We ran r²SCAN on trigonal TiWP2 (#164) and found that its shortest W–P distance is 2.47 Å and its shortest Ti–P distance is 2.48 Å.
When tetragonal Nb2PdGa (#123) is calculated with r²SCAN, the average atomic basin volume of niobium from Bader analysis is 15.2 Å^3, the average atomic basin volume of palladium from Bader analysis is 18.8 Å^3 and the average atomic basin volume of gallium from Bader analysis is 15.5 Å^3.
We ran r²SCAN+rVV10 shifted to the HSE06 gap on hexagonal Cs6K3AlSb4 (#194) and found that its computed excess of the optical onset over the energy gap is 0.36 eV, its direct absorption edge (α = 10 μm⁻¹) is 1.96 eV, its direct absorption coefficient at 589 nm is 19 per μm and its ideal solar cell efficiency for a 0.5 μm thick absorber with direct absorption only is 21.4 %.
When tetragonal Ba2RhPt3As4 (#115) is calculated with r²SCAN, the As 4s PDOS per atom integrated over occupied states is 1.7, the As 4s-band center vs. EF (occupied states) is -11.55 eV, the As 4p PDOS per atom integrated over occupied states is 3.7 and the As 4p-band center vs. EF (occupied states) is -4.01 eV.
We ran r²SCAN on monoclinic Mg8PdCu2 (#12) and found that its Pd 4d PDOS per atom integrated over occupied states is 9.7, its Pd 4d-band center vs. EF (occupied states) is -3.28 eV, its Cu 3d PDOS per atom integrated over occupied states is 9.9 and its Cu 3d-band center vs. EF (occupied states) is -3.19 eV.
When triclinic C11H17N5O (#2) is calculated with r²SCAN+rVV10, the average atomic basin volume of carbon from Bader analysis is 7.7 Å^3, the average atomic basin volume of hydrogen from Bader analysis is 6.3 Å^3, the average atomic basin volume of oxygen from Bader analysis is 18.2 Å^3 and the average atomic basin volume of nitrogen from Bader analysis is 12.4 Å^3.
When tetragonal Pd7Ga2Sn (#139) is calculated with r²SCAN, the D(EF) with spin-orbit interaction is 0.24 per eV per atom.
We ran r²SCAN on trigonal Ca4Pd2Ag3 (#164) and found that its modulus of rigidity (G) is 18.5 GPa, its Young modulus is 49.3 GPa, its Poisson's ratio σ is 0.33, its crystal density is 5.63 g cm⁻³, its bulk modulus (K) is 46.6 GPa and its elastic anisotropy index Aᵁ is 0.20.
We ran r²SCAN on Ag2Zr3OF12 (R-3m) and found that its energy separation ΔE to the next valence band is 0.00 eV.
When tetragonal Sc2FeCuC (#123) is calculated with r²SCAN, the position of the reflectivity dip is 410 nm and the reflectivity at the dip is 39 %.
We ran r²SCAN on trigonal CdInIO6 (#163) and found that its me* in the ab plane is 0.28 m₀ and its electron effective mass along the c axis is 0.31 m₀.
When hexagonal Rh5PdSn3 (#193) is calculated with r²SCAN, the CIELAB lightness is 78, the colour parameter a* is 2, the CIELAB b* is 7 and the C* is 8.
We ran r²SCAN on orthorhombic VFePt (#63) and found that its V 3d PDOS per atom integrated over occupied states is 3.9, its V 3d-band center vs. EF (occupied states) is -1.84 eV, its Fe 3d PDOS per atom integrated over occupied states is 6.6, its Fe 3d-band center vs. EF (occupied states) is -3.13 eV, its Pt 5d PDOS per atom integrated over occupied states is 9.0 and its Pt 5d-band center vs. EF (occupied states) is -3.93 eV.
When monoclinic Cs3NpSn2Te6 (#12) is calculated with r²SCAN+rVV10, the shortest Np–Te distance is 3.06 Å, the shortest Sn–Te distance is 3.14 Å and the shortest Cs–Te distance is 3.78 Å.
When orthorhombic La3Ni2In7 (#65) is calculated with r²SCAN, the electric field gradient Vzz at Ni is -2.04 ×10²¹ V/m², the asymmetry parameter η of the Ni EFG tensor is 0.07, the magnitude of the Ni quadrupole coupling constant is 8.00 MHz and the highest-frequency Ni NQR line is 4.00 MHz.
We ran r²SCAN on monoclinic RaGd2F8 (#12) and found that its magnetization is 0.99 T.
We ran HSE on monoclinic SrMoF5 (#15) and found that its computed electronic band gap is 3.9 eV.
When Ca3LaPd2 (Pmc21) is calculated with r²SCAN, the density of electronic states at εF is 0.75 per eV per atom.
When tetragonal RbCu4S3 (#123) is calculated with r²SCAN, the incompressibility is 51 GPa.
We ran r²SCAN+rVV10 on the 121Sb Mössbauer spectrum of Sr2Sc2Sb2S (I4/mmm) and found that its δ(Sb) relative to InSb is 1.51 mm/s, its e²qQ for Sb is 0.90 mm/s, its electric field gradient Vzz at Sb is -2.06 ×10²¹ V/m² and its asymmetry parameter η of the Sb EFG tensor is 0.00.
When monoclinic SrGa2P2 (#10) is calculated with r²SCAN, the DOS effective mass md* of the conduction band is 0.60 m₀, the effective density of states for electrons at T = 300 K is 1.2e+19 cm^-3, the splitting between the lowest and second-lowest conduction bands is 0.17 eV, the effective mass of holes is 0.43 m₀, the hole DOS effective mass is 0.51 m₀ and the effective density of states in the valence band at 300 K is 9.2e+18 cm^-3.
We ran r²SCAN on tetragonal V4Mn5Si (#123) and found that its ε2^inter(0.5 eV) is 49, its ε2^inter(0.75 eV) is 30, its ε2^inter(1 eV) is 27, its ε2^inter(1.25 eV) is 26, its ε2^inter(1.5 eV) is 23 and its ε2^inter(2 eV) is 20.
When Th5Sc3 (P4/mmm) is calculated with r²SCAN, the R(450 nm) is 76 %, the R(550 nm) is 73 %, the R(633 nm) is 72 % and the R(650 nm) is 72 %.
We ran r²SCAN+U on Li3Al2VO6 (C2/m) and found that its computed electronic band gap is 1.6 eV.
We ran r²SCAN+rVV10 on trigonal CaPdCl6 (#163) and found that its me* in the ab plane is 12 m₀ and its electron effective mass along the c axis is 4.3 m₀.
We ran r²SCAN on cubic TaNb2Mo (#216) and found that its volume-normalised absorption cross-section of a small spherical particle in water over 400–700 nm is 12 μm²/μm³ and its volume-normalised absorption cross-section of a small spherical particle in water over 700–1350 nm is 4.4 μm²/μm³.
When monoclinic Ba2InF8 (#12) is calculated with r²SCAN, the electron effective mass along the c axis is 2.2 m₀.
We ran r²SCAN on monoclinic SnGe2O6 (#15) and found that its electron band mass is 0.35 m₀.
When orthorhombic Rb2Cr3As3 (#38) is calculated with r²SCAN (remark: metallic, and in good metals electrons carry most of the heat), the K/G is 1.54, the compressional wave velocity is 3.59 km s⁻¹, the shear-wave speed cs is 2.12 km s⁻¹, the Debye-averaged speed of sound is 2.35 km s⁻¹, the Debye temperature is 237 K and the theoretical minimum κL is 0.50 W m-1 K-1.
We ran r²SCAN on tetragonal LaYGa2 (#123) and found that its optical dielectric constant (real part, 633 nm) is -3.5 and its imaginary part of the relative permittivity at 633 nm is 30.
We ran r²SCAN+rVV10 on trigonal CuScTe2 (#156) and found that its ab-plane hole mass is 0.70 m₀ and its mh* (∥ c) is 0.19 m₀.
We ran r²SCAN on hexagonal SrLa2Rh (#194) and found that its bare Drude plasma energy is 2.44 eV, its lowest plasmon energy is 9.75 eV, its plasmonic quality factor −ε1/ε2 at 633 nm is 0.22, its total solar absorptance of an opaque surface is 47 %, its fraction of daylight transmitted by a 10-nm-thick film is 40 % and its bandwidth of hyperbolic dispersion is 0.00 eV.